Computed values

Q: What does LAK + Boltzmann transport with a constant mean free path give for Nb5Ni4P4 [I4/m, no. 87] (r2SCAN structure) (remark: the same calculation in r2SCAN missed its lab check; a component's sign depends on the scattering that is assumed)?
A: The low-field ordinary Hall constant at 295 K for a field applied along the a direction (positive if hole-like) is 1.81 ×10⁻¹⁰ m³/C, the ordinary Hall resistivity per unit field ρ_H/B at 295 K for weak B along c (negative for electron-like conduction) is 2.93 ×10⁻¹⁰ m³/C and the ordinary Hall coefficient R_0 in the weak-field limit at 295 K, averaged over directions (negative for electron-like carriers) is 2.18 ×10⁻¹⁰ m³/C.

Task: estimate the HSE06 on r2SCAN+rVV10 geometries result for ZrO2:Dy (12.5 cat%) in the monoclinic P21/c phase with compensating V_O on 3.12% of sites (stress-free, one quasi-random Zr28Dy4O62 cell) (remark: not checked against measurements; 4f levels left out).
Answer: theoretical E_g (counting any defect levels) 5.07 eV

Task: estimate the CCSD(T)//ωB97X-D3(BJ) result for the gas-phase dissociative ionization e⁻ + Si(OH)3(OEt) → Si(OH)3 + OEt⁺ (rearranged) + 2 e⁻ (remark: not checked against measurements).
Answer: E_th (thermochemical, 0 K) 11.72 eV

Task: estimate the DD-r2SCAN result for Al incorporated on the In sublattice in cubic In2O3 (on the In site with 6 O neighbours at a mean 2.18 Å, net spin 1 μB at charge +1 and 0 μB at charge 0, in a metastable form at charge +1) (remark: the host also self-traps holes; such values missed their lab check).
Answer: E_abs for hole photoemission to the valence band from q = +1 (vertical) 2.22 eV

Task: estimate the RPBE//rev-vdW-DF2 result for the reaction AlClI3* → AlI3* + Cl* on Al/Ir-terminated IrAl(110) (remark: this method puts whole depositions too far uphill; a bond is so stretched that an adsorbate may be little more than its pieces).
Answer: reaction energy relative to isolated adsorbed species, without coadsorbate interactions 0.14 eV

Task: estimate the r2SCAN+rVV10//rev-vdW-DF2 result for the reaction chain-C6* → 2 CCC* on Si-terminated tetragonal MoSi2(112) (chain-C6: a chain of bare carbon atoms) (remark: the same calculation in rev-vdW-DF2 missed its lab check).
Answer: reaction barrier measured from the adsorbed reactant 2.80 eV

Task: estimate the TASK on r2SCAN geometries result for P63mc ZnO containing 1.2×10²¹ cm⁻³ of Cd_Zn substitutional defects (2.78% of Zn sites) (periodic array of neutral dopants, at the undoped r2SCAN lattice, no spin-orbit coupling) (remark: not checked against measurements).
Answer: scattering potential of the dopant for conduction electrons (product of cell volume and r.m.s. matrix element, wave vector change 0.60 Å⁻¹, 1.05 eV from the band edge) 51 eV Å³

Q: What does rev-vdW-DF2 give for Y-for-Mo substitution in a freestanding 2H-phase MoS2 monolayer (remark: a further charge may be stable)?
A: The q at E_F = E_VBM + E_g/2 is -1 e.